Computed values

- interstitial O atom near the interface of Al2O3 with Al0.25Ga0.75N(0001), 0.5 Å into the Al0.25Ga0.75N from interface 1, the Ga face, (0001), of Al0.25Ga0.75N against Al2O3, bonded to 1 Al + 3 Ga at charge +2, bonded to 1 Al + 2 Ga at charge -2, Fermi level at the VBM of Al0.25Ga0.75N, against O2 molecules: HSE06 (remark: one site in one model; not checked against measurements) formation energy (charge 0) 0.69 eV
- Ir(CO)2 adsorbed on Si-terminated IrSi(011) (b < a < c) precovered with 15.3 Si nm⁻², supercell area of 1.57 nm²: RPBE//rev-vdW-DF2 (remark: the same calculation in rev-vdW-DF2 missed its lab check on clean surfaces; the surface itself rearranges; the layer rearranges into a lower form than its reference; an adsorbed state may be short-lived; the layer is metastable) formation energy (against Ir(s), CH4(g), H2O(g) and H2(g)) 2.37 eV, change in adsorption energy from the clean surface (positive if weaker) -0.34 eV